Calculated properties

Si(100)-(2×1):H (one H on each dimer atom) with 6.8 H per nm² replaced by I, 1.18 nm² cell / HSE06//r2SCAN+rVV10 (remark: r2SCAN+rVV10 missed its lab check on level shifts) / highest occupied level of the slab's upper half (relative to vacuum) -5.81 eV / lowest unoccupied level of the slab's upper half (relative to vacuum) -4.21 eV
F/NH-terminated β-Si$_{3}$N$_{4}$(0001) (6.0 F/nm², 6.0 NH/nm²) after adsorption of 1.3 HF/nm², 1.50 nm² cell / r2SCAN+rVV10 (remark: a rebuilt layer, which a real surface needn't reach) / highest occupied level of the slab's upper half (relative to vacuum) -6.33 eV / lowest unoccupied level of the slab's upper half (relative to vacuum) -1.04 eV
bare m-HfO$_{2}$(001) + 11.4 HF(ads)/nm² in a rearranged geometry, 1.05 nm² cell / r2SCAN+rVV10 (remark: a rebuilt layer, which a real surface needn't reach) / highest occupied level of the slab's upper half (relative to vacuum) -7.21 eV / lowest unoccupied level of the slab's upper half (relative to vacuum) -2.23 eV
F/AlN(10-10) with 2.2 F atoms nm⁻² adsorbed on the originally clean surface, 0.93 nm² cell / HSE06//r2SCAN+rVV10 / highest occupied level of the slab's upper half (relative to vacuum) -7.49 eV / lowest unoccupied level of the slab's upper half (relative to vacuum) -5.29 eV
hydroxylated α-Al2O3(0001), with 15.3 bridging OH per nm², after replacing 10.2 OH per nm² by Br, 1.37 nm² cell / HSE06//r2SCAN+rVV10 (remark: a rebuilt layer, which a real surface needn't reach) / highest occupied level of the slab's upper half (relative to vacuum) -7.99 eV / lowest unoccupied level of the slab's upper half (relative to vacuum) -2.75 eV
bare GaN(10-10), 0.99 nm² cell / HSE06//r2SCAN+rVV10 / highest occupied level of the slab's upper half (relative to vacuum) -6.27 eV / lowest unoccupied level of the slab's upper half (relative to vacuum) -3.46 eV
hydroxylated anatase TiO$_{2}$(001) (4.7 terminal OH nm⁻²) after exchange of 4.7 OH nm⁻² for Br, 1.28 nm² cell / HSE06//r2SCAN+rVV10 / highest occupied level of the slab's upper half (relative to vacuum) -8.01 eV / lowest unoccupied level of the slab's upper half (relative to vacuum) -5.47 eV
siloxane-bridged (0001) surface of α-quartz SiO$_{2}$, initially bare, after substitution of 2 F for each of 3.5 O atoms per nm², 1.44 nm² cell / r2SCAN+rVV10 (remark: a rebuilt layer, which a real surface needn't reach) / highest occupied level of the slab's upper half (relative to vacuum) -9.43 eV / lowest unoccupied level of the slab's upper half (relative to vacuum) -2.12 eV
initially bare MgO(100), after adsorbing 8.5 HCl per nm², 1.41 nm² cell / r2SCAN+rVV10 (remark: a rebuilt layer, which a real surface needn't reach) / highest occupied level of the slab's upper half (relative to vacuum) -7.62 eV / lowest unoccupied level of the slab's upper half (relative to vacuum) -2.48 eV
Si0.5Ge0.5(100)-(2×1), with one H on each dimer atom, after replacing 3.3 H per nm² by I, 1.23 nm² cell / r2SCAN+rVV10 (remark: one random arrangement of the alloy; this method missed its lab check on level shifts) / highest occupied level of the slab's upper half (relative to vacuum) -5.80 eV / lowest unoccupied level of the slab's upper half (relative to vacuum) -4.39 eV
Cl/InP(110) with 1.4 Cl atoms nm⁻² adsorbed on the originally clean surface, 1.47 nm² cell / HSE06//r2SCAN+rVV10 (remark: r2SCAN+rVV10 missed its lab check on level shifts) / highest occupied level of the slab's upper half (relative to vacuum) -6.04 eV / lowest unoccupied level of the slab's upper half (relative to vacuum) -4.20 eV
clean rutile SnO$_{2}$(110) surface after O → 2 Cl exchange at 2.3 O sites per nm², 1.29 nm² cell / r2SCAN+rVV10 (remark: sensitive to the slab's thickness) / highest occupied level of the slab's upper half (relative to vacuum) -8.10 eV / lowest unoccupied level of the slab's upper half (relative to vacuum) -6.03 eV
hydroxylated wurtzite ZnO(0001) (5.6 bridging OH/nm²) with 3.7 OH/nm² exchanged for Cl, 1.08 nm² cell / HSE06//r2SCAN+rVV10 (remark: the polar slab has an unscreened field) / highest occupied level of the slab's upper half (relative to vacuum) -7.48 eV / lowest unoccupied level of the slab's upper half (relative to vacuum) -4.48 eV
bare a-InGaZnO$_{4}$, 1.16 nm² cell / r2SCAN+rVV10 (remark: one patch of a glass that a learned potential made) / highest occupied level of the slab's upper half (relative to vacuum) -7.22 eV / lowest unoccupied level of the slab's upper half (relative to vacuum) -5.30 eV
HF/hydroxylated β-Ga$_{2}$O$_{3}$(010) (HF coverage 4.4 nm⁻², initial terminal OH 5.8 nm⁻², initial bridging OH 5.8 nm⁻²), 1.37 nm² cell / HSE06//r2SCAN+rVV10 / highest occupied level of the slab's upper half (relative to vacuum) -7.86 eV / lowest unoccupied level of the slab's upper half (relative to vacuum) -3.14 eV
(111)-oriented bixbyite In$_{2}$O$_{3}$ hydroxylated to 3.4 bridging OH per nm² and then covered with 3.4 adsorbed HCl per nm², 1.78 nm² cell / r2SCAN+rVV10 (remark: a rebuilt layer, which a real surface needn't reach) / highest occupied level of the slab's upper half (relative to vacuum) -7.30 eV / lowest unoccupied level of the slab's upper half (relative to vacuum) -5.37 eV
initially bare monoclinic ZrO2(-111), after replacing 0.8 O per nm² by S, 1.33 nm² cell / HSE06//r2SCAN+rVV10 / highest occupied level of the slab's upper half (relative to vacuum) -7.43 eV / lowest unoccupied level of the slab's upper half (relative to vacuum) -2.63 eV